Calculated properties

Mo((CH3)3CN)2(N(CH3)2)2* → Mo((CH3)3CN)2(CH3NCH2)(N(CH3)2)* + H* on Mo(110) at an Si precoverage of 14.3 nm⁻², 1.75 nm² surface supercell
functional: RPBE//rev-vdW-DF2
remark: an adsorbed state may be short-lived; the reactant is unbound in this method, so this means little
activation barrier from the adsorbed reactant: 1.87 eV

the reaction AlH2Cl* → AlH2* + Cl* on Al/Ru-terminated RuAl(110)
functional: RPBE//rev-vdW-DF2
activation barrier from the adsorbed reactant: 1.24 eV
energy of the transition state relative to the gas-phase reactant: -2.04 eV

the reaction Ti(CH3CH(CH3)O)4* → Ti(CH3CH(CH3)O)3* + CH3CH(CH3)O* on Si-terminated C54-TiSi2(111) precovered with 3.3 N(CH3)2 per nm², 1.82 nm² cell
functional: r²SCAN+rVV10//rev-vdW-DF2
remark: the same calculation in rev-vdW-DF2 missed its lab check on clean surfaces' barriers; only an estimate, as no saddle converged
activation barrier from the adsorbed reactant: 1.96 eV
energy of the transition state relative to the gas-phase reactant: 1.08 eV

the reaction Hf(HCl)(NH)Cl2* → Hf(NH)Cl2* + HCl* on Hf/N-terminated HfN(100)
functional: r²SCAN+rVV10//rev-vdW-DF2
remark: the same calculation in rev-vdW-DF2 missed its lab check; freeing the products takes more than this barrier; a reactant or product has no intact minimum; further bonds break past the saddle
activation barrier from the adsorbed reactant: 0.17 eV

PtF5(a) → PtF4(a) + F(a) on the Pt(111) facet
functional: r²SCAN+rVV10//rev-vdW-DF2
remark: the same calculation in rev-vdW-DF2 missed its lab check
activation barrier from the adsorbed reactant: 0.60 eV

CH3CHCH(a) → CH3CCH(a) + H(a) on the Rh(100) facet
functional: optB88-vdW//rev-vdW-DF2
remark: the same calculation in rev-vdW-DF2 missed its lab check
activation barrier from the adsorbed reactant: 0.10 eV

reaction AlH2(hfac)* → AlH2* + hfac* on Al/Cu-terminated η2-CuAl(001) (axes b < c < a), hfac: hexafluoroacetylacetonate
functional: rev-vdW-DF2
remark: this method missed its lab check; only an estimate, as no saddle converged
activation barrier from the adsorbed reactant: 1.27 eV
energy of the transition state relative to the gas-phase reactant: -2.10 eV

the reaction Sc(acac)3* → Sc(CH3C(O)CHC(CH2)O)(acac)2* + H* on Al/Sc-terminated Al3Sc(111) precovered with 1.5 acac per nm², 2.03 nm² cell, acac: acetylacetonate
functional: r²SCAN+rVV10//rev-vdW-DF2
remark: the same calculation in rev-vdW-DF2 missed its lab check on clean surfaces' barriers; the barrier may be too high, as the path starts above the reactants' lowest state; the layer rearranges into a higher form than its reference, and a lower one may exist
activation barrier from the adsorbed reactant: 1.20 eV
energy of the transition state relative to the gas-phase reactant: -1.30 eV

reaction N2H4* → NH2NH* + H* on Ru(10-15) precovered with 2.2 TMM per nm², 1.35 nm² cell, tmm: trimethylenemethane
functional: rev-vdW-DF2
remark: this method missed its lab check on clean surfaces' barriers; the layer rearranges into a lower form than its reference; the layer has a lower arrangement that the search missed; counts from the reactant's rearranged layer; the search may have missed a lower arrangement of the layer
activation barrier from the adsorbed reactant: 0.60 eV
reverse activation barrier from the separately adsorbed products: 1.13 eV

the reaction Ni(EtCp)2* → Ni(cyclo[C(CHCH3)CHCHCHCH])(EtCp)* + H* on Al/Ni-terminated NiAl(110) precovered with 21.9 Ni per nm², 1.64 nm² cell
functional: r²SCAN+rVV10//rev-vdW-DF2
remark: the same calculation in rev-vdW-DF2 missed its lab check on clean surfaces' barriers; may include the slab's own magnetism; the program warned about an electronic state
activation barrier from the adsorbed reactant: 0.64 eV
energy of the transition state relative to the gas-phase reactant: -1.54 eV

reaction Ir(MeCp)(cod)* → Ir(MeCp)* + cod* on Ir(100), cod: 1,5-cyclooctadiene
functional: r²SCAN+rVV10//rev-vdW-DF2
remark: the same calculation in rev-vdW-DF2 missed its lab check; the path may rise further; only an estimate, as no saddle converged
activation barrier from the adsorbed reactant: 1.54 eV
energy of the transition state relative to the gas-phase reactant: -0.57 eV

the reaction Ta(NH3)Cp(CO)* → Ta(NH2)Cp(CO)* + H* on N-terminated ε-TaN(10-11)
functional: optB88-vdW//rev-vdW-DF2
remark: the same calculation in rev-vdW-DF2 missed its lab check; the barrier may be too low, as DFT didn't follow the whole path
activation barrier from the adsorbed reactant: 1.01 eV